DFT results

At the r²SCAN level, V_O with added N near the a-HfO2/a-InGa3Zn2O8 interface (0.7 Å from interface 1 on the amorphous InGa3Zn2O8 side) (remark: one site in one model; the glass itself may hold the carrier; includes a wider rearrangement of the stack; an unsure charge correction; the same calculation in HSE06 missed its lab check) shows a thermodynamic transition level ε(+5/+3) relative to the valence band maximum of amorphous InGa3Zn2O8 of 1.01 eV.